Simulation summary

perfect face-centred cubic Cu, pulled normal to (11-1) at 0 K with the lateral lattice held and no shear, in its smallest cell, which allows no slip, tension positive
functional: PBEsol
normal stress σ at a strain of 18%: 25.1 GPa
normal stress σ at a strain of 21%: 25.9 GPa
normal stress σ at a strain of 24%: 25.9 GPa
normal stress σ at a strain of 24.75%: 25.8 GPa
normal stress σ at a strain of 25.5%: 25.7 GPa
normal stress σ at a strain of 27%: 25.3 GPa